First-principles data

We ran HSE06 hybrid DFT on a neutral O vacancy (next to 2 Ti and 1 V) in TiVO4 (Pmc21) (24-atom cell) and found that its calculated occupied-unoccupied gap is 1.315 eV, its total magnetization of the cell is 4 μ_B and its largest local spin magnetic moment μ_spin is 1.369 μ_B.

We ran DFT (PBEsol) on the (100) surface of TiPt8 (I4/mmm) (4.1 Å film) and found that its work function φ is 5.41 eV.

We ran DFT (PBEsol) on a neutral N_i center in SrAg3Al2 (Cmcm) (24-atom simulation cell, with respect to the elemental phases) and found that its ΔE_f is -0.39 eV.

We ran r2SCAN meta-GGA on P substituting for S (site 1 of 4) in W3SnS4Se4 (Pm) (1 in 8) (remark: doubtful: it includes the strain energy of another functional's geometry) and found that its substitution energy is 1.60 eV.

When a (11-20) slab of Ga4NP2Sb (P3m1) (7.6 Å thick) is calculated with BLYP, the calculated energy band gap is 0.77 eV.

When a (010) slab of AuGaS2 (Cc) (8.4 Å thick) is calculated with GW (G0W0@r2SCAN), the calculated E_g (direct) is 3.378 eV.

We ran TM on a neutral V_Au center in Pd2AuSe3 (P-3m1) (calculated in a cell of 36 atoms) and found that its mean density of states in a window of roughly ±0.4 eV centred on E_F is 0.412 states/eV per atom.

We ran HSE06 hybrid DFT on a neutral Sn_i center in MgTl2SnTe4 (I-42m) (calculated in a cell of 32 atoms) and found that its maximum host-atom displacement Δr_max is 1.729 Å.

When a (110) slab of Hf5In3 (P4/mmm) (10.9 Å thick) is calculated with HSE06 hybrid DFT, the work function φ is 3.96 eV.

We ran OFR2 on a neutral Ca_i center in Ca3La2 (R-3m) (calculated in a cell of 35 atoms) and found that its mean density of states in a window of roughly ±0.4 eV centred on E_F is 1.368 states/eV per atom.

When a W_Mo center in TiMoAlN (P6_3mc) (site fraction 1/8) is calculated with r2SCAN meta-GGA, the substitution energy is 0.41 eV.

We ran HSE12s on a (010) slab of PdAg4Sn (C2/m) (6.4 Å thick) and found that its work function φ is 4.24 eV.